LaCo2Ga5(010) surface (space group No. 71), 6.8 Å film / r²SCAN / DOS within ~0.2 eV of E_F: 0.411 states/eV per atom
Ti2CrIr (space group Fm-3m) / GGA-PBEsol / DOS within ~0.2 eV of E_F: 0.841 states/eV per atom / mean Fermi speed: 3.339 10⁵ m/s / spin polarisation near the Fermi level: -38.39 % / highest spin magnetic moment among all atomic sites: 0.761 μ_B